Compound, Symmetry, Theory, Result
Ni6CuAl, P4/mmm, r2SCAN, reflectance (450 nm) 62 %; reflectance (550 nm) 64 %; reflectance (633 nm) 65 %; reflectance (650 nm) 66 %
Cs2BiGaBr6, I4/m, r2SCAN+rVV10, quadrupole coupling size (Bi) 3.98 MHz; highest NQR line (Bi) 0.663 MHz; field gradient Vzz (Ga) 0.21 ×10²¹ V/m²; field gradient's asymmetry (Ga) 0.00; quadrupole coupling size (Ga) 0.868 MHz; highest NQR line (Ga) 0.434 MHz